When H2 adsorbed on a full inhibitor layer of butyl(dimethylamino)dimethylsilane (bound by SiMe2(nBu)(NMe2) → SiC8H20N* + ½ H2; 1.3 per nm²) on pristine Cu(111) (1.48 nm² cell, gas at 10 Pa) is calculated with transition-state theory on optB88-vdW//r2SCAN+rVV10 (remark: r2SCAN+rVV10 missed its lab check on layers' densities and losses), the log10 of the equilibrium fractional coverage by the intact molecule at 250 °C, ignoring reactions is -7.2.